DFT results

With r2SCAN with semicore states, we obtain for an O atom (bonded to 1 In and 2 Zn at 1.89 to 2.09 Å) in a-InGaZnO₄ model prepared by cooling at 3 K/ps (no defects, quench #1) (remark: such values missed their lab check; a learned potential made the glass) a ¹⁷O quadrupole coupling constant (C_Q) of 3.50 MHz. With RPBE//rev-vdW-DF2, we obtain for the bond-breaking step that turns adsorbed CH₂NH into adsorbed CH₂N plus hydrogen adatom on N/Ti-terminated TiN(100) (remark: not checked against measurements) a ΔE_rxn (species adsorbed separately) of 0.61 eV. Calculations on the reaction H* + H* → H2(g) (recombinative desorption) at the two atoms of one dimer (Ge-H and Ge-H) on hydrogen-covered germanium (001)-2×1 surface with its in-plane lattice parameter changed by −3.0% (2.41 nm² slab cell) with HSE06-D3(BJ)//r2SCAN+rVV10 (remark: r2SCAN+rVV10 missed its lab check on barriers) yield an activation barrier of 2.24 eV and a reverse barrier height with respect to the products in their adsorbed state of 0.95 eV. With B3LYP-D4/C-PCM, we obtain for the third transition state in the aqueous cleavage of the Si-O bond of Si(OSiH3)2(OCH3)-OSiH3 (a cluster model of SiO2) by HF with H3O⁺ (3 further explicit waters, etchant at 1 mol/L, its parts already together, associative path; at this point: Si-O breaks) a d(Si–O) for the bond to the leaving group of 2.191 Å and a magnitude of the imaginary frequency ν‡ of 86 1/cm. Calculations on a N vacancy in β-silicon nitride (charge 0, spin 1/2, on the N site with 3 Si at a mean 1.73 Å, about Cs symmetry, nucleus: N with 3 Si at 1.73 Å, 4.37 Å from the atom with the most spin, mean of 2 alike) with HSE06 yield a smallest-magnitude principal value of the ¹⁴N hyperfine tensor of 1.88 MHz, a principal component of A(¹⁴N) with the second-largest magnitude of 1.89 MHz, a ¹⁴N hyperfine A-tensor eigenvalue with the largest absolute value of 2.67 MHz and a core polarisation term of the ¹⁴N isotropic HFCC of -0.19 MHz. With r2SCAN, we obtain for La,F-codoped t-Hf₀.₅Zr₀.₅O₂ (P42/nmc) with 6.25% La on the cation sublattice and 3.12% F on the anion sublattice (σ = 0, single SQS configuration, Hf₁₅Zr₁₅La₂O₆₂F₂) (remark: the same calculation in r2SCAN+rVV10 missed its lab check; the tetragonal cell has distorted in this method) a total energy relative to the ferroelectric orthorhombic phase (Pca21) of 41.7 meV per formula unit. Calculations on an O atom (bonded to 1 In, 2 Ga and 1 Zn; 3.78 Å from the defect) at interstitial H (charge -1; as H on metal; nearest metals Ga at 1.7 Å, In at 2.1 Å, In at 2.4 Å, Zn at 2.8 Å and In at 3.0 Å) in amorphous multicomponent oxide with In, Ga and Zn cations in a mole ratio of 1:2:1 with r2SCAN (remark: not checked against measurements; a learned potential made the glass; usually not the lowest form at this charge; includes a lasting rearrangement of the glass; without the cell's charged background, about 0.2 eV higher per unit of positive charge; with the core hole its sign may differ) yield an O 1s binding energy shift without final-state effects, relative to the O average in the defect-free film of -0.23 eV and an O 1s BE shift (initial state only, same atom, defective minus pristine) of -0.13 eV. Calculations on the O penetration TS at Al₃Sc(111) (Al/Sc-terminated) (the most weakly bound atom of an adsorbed layer of 10.3 O atoms/nm² (9 per cell), with the others left on the surface, between its most stable site up to 2.15 Å deep and that 2.15 to 4.3 Å deep) with rev-vdW-DF2 (remark: the layer reconstructs the surface, and other reconstructions may be lower) yield a largest O-induced displacement of a host atom (all O atoms in the cell combined) of 0.75 Å and an O-induced host strain energy (supercell total for all O atoms) of 1.96 eV. Calculations on bis(ethylcyclopentadienyl)ruthenium adsorbed on a full inhibitor layer of trimethoxy(propyl)silane (bound by Si(nPr)(OMe)3 → SiC5H13O2* + CH2O* + ½ H2; 2.0 per nm²), less one molecule per cell, on pristine Mo(110) (lateral cell area: 1.54 nm²) with transition-state theory on rev-vdW-DF2//r2SCAN+rVV10 (remark: not checked against measurements; with estimated vibrations) yield an Arrhenius activation energy of molecular desorption at 250 °C of 1.78 eV, a decadic logarithm of the molecular desorption rate constant in s⁻¹ at 150 °C of -2.8, a decadic logarithm of the molecular desorption rate constant in s⁻¹ at 250 °C of 1.3 and a decadic logarithm of the molecular desorption rate constant in s⁻¹ at 350 °C of 4.0. Calculations on the gas-phase reaction LaCp2F → LaCp2 + F with CCSD(T)//PBE0-D3(BJ) (remark: not checked against measurements; a large T1 diagnostic) yield an enthalpy of bond dissociation at 298 K of 649.2 kJ/mol. With RPBE ΔSCF on r2SCAN+rVV10 geometries, we obtain for an N atom (in N2; bonded to N) of reacted N2O (split into N2 (on Ta) and O (on Ta)) on clean cubic TaN(100) in a distorted geometry (coverage 0.65 × 10¹⁴ cm⁻²) (remark: its lab check passed, but had no case like this; the thin slab distorts; the surface is metastable, as it has a lower form; the slab is probably too thin, so it may be 0.4 eV off; other products may be lower) a N 1s binding energy (referenced to the Fermi level, calibrated to one measured line) of 399.02 eV and a N 1s BE shift from the substrate signal of 0.57 eV. With LAK, we obtain for NaBa₂O [Cmme] (geometry optimized at the r²SCAN level, axis convention a < c < b) (remark: without dispersion, so weakly bound layers or chains may lie too far apart) a ⟨vF⟩ of 4.72 ×10⁵ m/s.